Within r2SCAN-D4//ωB97X-D3(BJ), the gas-phase dissociative ionization e⁻ + RhH(chd) → RhH + chd⁺ + 2 e⁻ (chd: 1,3-cyclohexadiene) (remark: not checked against measurements) is found to have a 0 K thermochemical threshold energy of 10.06 eV.